Computed values

* TiCu3S4 (space group P-43m), neutral Ti vacancy (VTi), 32-atom supercell, elemental reference states: r2SCAN (remark: doubtful: it includes the strain energy of another functional's geometry) E_f 5.6 eV
* Au2AgIn2Sn (space group P-4m2), neutral Sn-on-Ag antisite (SnAg), 24-atom supercell, elemental reference states: r²SCAN+SOC (remark: doubtful) E_f -0.6 eV
* La2Ag4ZnGa3 (space group P-4m2), neutral Ga vacancy (VGa) (4-fold site), 30-atom supercell, elemental reference states: LDA (remark: doubtful: it includes the strain energy of another functional's geometry) E_f 1.8 eV
* Zr6MnS2 (space group P31m), neutral S vacancy (VS), 27-atom supercell, elemental reference states: r2SCAN (remark: doubtful: it includes the strain energy of another functional's geometry) E_f 4.8 eV
* Fr2AgBiCl6 (space group Fm-3m), neutral Fr vacancy (VFr), 30-atom supercell, elemental reference states: r2SCAN E_f 4.8 eV
* ordered Sc0.5In0.5N (space group C2/c), neutral Sc-on-In antisite (ScIn), 32-atom supercell, elemental reference states: MACE-MPA-0 (machine-learned potential) E_f -4.6 eV
* Ga6Al2N3As5 (space group P1), neutral As self-interstitial (As_i), 32-atom supercell, elemental reference states: r2SCAN E_f 2.5 eV
* Mg3Ag12Al (space group P4/mmm), neutral Al self-interstitial (Al_i), 32-atom supercell, elemental reference states: r2SCAN (remark: doubtful) E_f 2.3 eV
* MnCu2O5 (space group C2/m), neutral Cu-on-Mn antisite, 32-atom cell, from the pure elements: HSE06 (remark: doubtful: it includes the strain energy of another functional's geometry) E_f 5.6 eV
* LaAu4ZnAl2 (space group R-3m), neutral Al-on-Au antisite (AlAu) (4-fold site), 32-atom supercell, elemental reference states: PET-MAD-S 1.6 (machine-learned potential) E_f 0.8 eV
* perovskite ScVO3, neutral O vacancy (Vac_O) (site 2 of 2), 40-atom supercell, elemental reference states: r²SCAN+rVV10 (remark: doubtful: it includes the strain energy of another functional's geometry) E_f 6.1 eV
* Ga6NP2As3 (space group C2), neutral interstitial H (H_i), 36-atom supercell, elemental reference states: HSE06 (remark: doubtful: it includes the strain energy of another functional's geometry) E_f 1.0 eV
* ordered HgS0.25Se0.5Te0.25 (space group I-42m), neutral Se vacancy (VSe), 32-atom supercell, elemental reference states: r²SCAN+SOC (remark: doubtful: it includes the strain energy of another functional's geometry) E_f 1.5 eV
* Nb2NiAl3 (space group P63/mmc), neutral Al-on-Ni antisite (AlNi), 36-atom supercell, elemental reference states: HSE06 (remark: doubtful: it includes the strain energy of another functional's geometry) E_f 0.7 eV
* Pt2CuAl3 (space group P-4m2), neutral Al-on-Pt antisite (AlPt) (next to 6 Al and 2 Cu), 24-atom supercell, elemental reference states: HSE06 (remark: doubtful: it includes the strain energy of another functional's geometry) E_f 2.6 eV
* Zr6C5O (space group C2/m), neutral Zr vacancy (VZr) (site 1 of 2), 36-atom supercell, elemental reference states: PET-MAD-S 1.6 (machine-learned potential) E_f 6.9 eV